{"formula": "model SiOCH: methylated a-SiO2, 2.8 Si-CH3 nm⁻², 1.4 OH nm⁻²", "case": "butyltrihydroxysilane adsorbed, in-plane cell area 1.45 nm²", "xc": "optB88-vdW//r2SCAN+rVV10", "remark": "not checked against measurements; one patch of a glass that a learned potential made; the slab may have a lower form", "molecular adsorption energy (negative if bound) [eV]": -1.37}